Compound  Symmetry  System  Method  Remark  Formation energy [eV]
FeCo2PtNi4  P4mm  neutral Fe-on-Co antisite, 32-atom cell, from the pure elements  DFT (PBEsol)  -  -0.07
Hf3Zr3GaBi2  P-62m, #189  neutral Hf on the Zr site, relative to the pure elements, supercell of 27 atoms  DFT (PBEsol)  -  0.40
ZnAl2SnO6  R3, #146  neutral Al vacancy (site 1 of 2), relative to the pure elements, supercell of 40 atoms  PBEsol+D3(BJ)  doubtful: it includes the strain energy of another functional's geometry  11.99
PdPtGe  P4/nmm, #129  neutral He interstitial defect, relative to the pure elements, supercell of 24 atoms  DFT (PBEsol)  -  2.00
Y2Pt9Ag  P4/mmm  neutral Ag-on-Pt antisite (site 4 of 4), 24-atom cell, from the pure elements  DFT (PBEsol)  -  0.23
Ba2LaFe3O9  P-3m1, #164  neutral Fe vacancy (site 1 of 2), relative to the pure elements, supercell of 45 atoms  DFT (PBEsol)  -  3.03
Tl2Cu2HfSe4  C2/m, #12  neutral Se vacancy (4-fold site), relative to the pure elements, supercell of 27 atoms  DFT (r2SCAN)  -  2.46
Sr2Ir4InGe3  P-4m2, #115  neutral Ge on the Ir site (site 1 of 3), relative to the pure elements, supercell of 30 atoms  DFT (PBEsol)  -  1.45
Pd8In2Bi  P4/mmm, #123  neutral In interstitial, relative to the pure elements, supercell of 33 atoms  vdW-DF2  doubtful: it includes the strain energy of another functional's geometry  2.51
YScAs2O8  I-4m2, #119  neutral As vacancy (site 1 of 2), relative to the pure elements, supercell of 36 atoms  DFT (LDA)  doubtful: it includes the strain energy of another functional's geometry  12.71
InCuGa2O4  C2/m, #12  neutral In vacancy, relative to the pure elements, supercell of 32 atoms  DFT (r2SCAN)  -  0.36
NbVW  Imma, #74  neutral vanadium vacancy, relative to the pure elements, supercell of 36 atoms  DFT (r2SCAN)  -  3.58